{"compound": "manganese(II) oxide (MnO)", "space_group": "Cmc21, orthorhombic", "system": "(001) in-plane biaxial strain of -3%, no out-of-plane cell relaxation", "method": "r2SCAN+rVV10", "maximum site-projected spin moment [Bohr magnetons]": 3.955, "strain energy [meV atom⁻¹]": 17.80, "mean biaxial stress (tension positive) [GPa]": -7.852, "experiment": "unstrained MnO (Fm-3m): ordered moment = 4.58 μB (for Mn)"}
{"compound": "GdOF", "space_group": "P4/nmm", "method": "TASK", "maximum site-projected spin moment [Bohr magnetons]": 6.756}